{"compound": "reaction AlH3(N(CH3)3)* → AlH3* + N(CH3)3* on Al/Ni-terminated NiAl(110) precovered with 1.2 iPr-amd per nm²", "system": "1.64 nm² cell, iPr-amd: N,N'-diisopropylacetamidinate", "method": "harmonic transition-state theory on r2SCAN+rVV10//rev-vdW-DF2", "remark": "the same calculation in rev-vdW-DF2 missed its lab check on clean surfaces' barriers; only an estimate, as no saddle converged; may be too fast, as any rise to the separated fragments isn't counted", "log₁₀ of the forward rate constant kf (s⁻¹) at 200 °C": 5.6, "log₁₀ of the forward rate constant kf (s⁻¹) at 300 °C": 7.1, "log₁₀ of the forward rate constant kf (s⁻¹) at 400 °C": 8.2, "base-10 logarithm of the reaction probability per incident gas molecule at 300 °C, if not blocked by the layer": 0.0}
{"compound": "dissociation of adsorbed SiH₂I₂ into SiHI₂* and H* on the Co/Si-terminated (100) surface of CoSi at an EtCp precoverage of 1.9 nm⁻²", "system": "1.56 nm² cell", "method": "harmonic transition-state theory on RPBE//rev-vdW-DF2", "remark": "it may split as it lands", "log₁₀ of the forward rate constant kf (s⁻¹) at 200 °C": 11.7, "log₁₀ of the forward rate constant kf (s⁻¹) at 300 °C": 12.0, "log₁₀ of the forward rate constant kf (s⁻¹) at 400 °C": 12.2}
{"compound": "the reaction SiBrI2* → SiBrI* + I* on Si-terminated Mo5Si3(110)", "method": "harmonic transition-state theory on optB88-vdW//rev-vdW-DF2", "remark": "the same calculation in rev-vdW-DF2 missed its lab check on barriers; the saddle is mainly another motion than the bond's breaking; further bonds break past the saddle", "log₁₀ of the forward rate constant kf (s⁻¹) at 200 °C": 11.5, "log₁₀ of the forward rate constant kf (s⁻¹) at 300 °C": 11.7, "log₁₀ of the forward rate constant kf (s⁻¹) at 400 °C": 11.9, "log10 kb (s⁻¹ per site, unit coverages) at 300 °C": 2.9}
{"compound": "the reaction CH3CH2OH* → CH3CH2O* + H* on Ru(0001) precovered with 2.9 tmm per nm²", "system": "1.02 nm² cell, tmm: trimethylenemethane", "method": "harmonic transition-state theory on r2SCAN+rVV10//rev-vdW-DF2", "remark": "the same calculation in rev-vdW-DF2 missed its lab check on clean surfaces' barriers", "log₁₀ of the forward rate constant kf (s⁻¹) at 200 °C": 6.6, "log₁₀ of the forward rate constant kf (s⁻¹) at 300 °C": 7.4, "log₁₀ of the forward rate constant kf (s⁻¹) at 400 °C": 8.0, "log10 kb (s⁻¹ per site, unit coverages) at 300 °C": 3.0, "base-10 logarithm of the reaction probability per incident gas molecule at 300 °C, if not blocked by the layer": -5.2}